r2SCAN meta-GGA gives GaKH$_4$ (space group Pnma, No. 62) an electrons per atom (filled shells, K 3p) of 6.0, a band centre from the valence band top (filled shells, K 3p) of -11.77 eV, an electrons per atom (filled shells, Ga 4s) of 0.9, a band centre from the valence band top (filled shells, Ga 4s) of -5.35 eV, an electrons per atom (filled shells, Ga 4p) of 2.2 and a band centre from the valence band top (filled shells, Ga 4p) of -0.83 eV.